r²SCAN gives ScCuSn (space group F-43m) a shear modulus of 61.2 GPa, a modulus of elasticity in tension of 151 GPa, a negative ratio of transverse to axial strain of 0.23, a density ρ of 6.34 g/cc, a bulk modulus B of 94.0 GPa and a Ranganathan–Ostoja-Starzewski anisotropy index of 0.01. r²SCAN gives Bi₃Pt₃O₁₁ (space group Pn-3) a shear modulus of 64.2 GPa, a modulus of elasticity in tension of 170 GPa, a negative ratio of transverse to axial strain of 0.32, a density ρ of 11.1 g/cc, a bulk modulus B of 161 GPa and a Ranganathan–Ostoja-Starzewski anisotropy index of 0.13.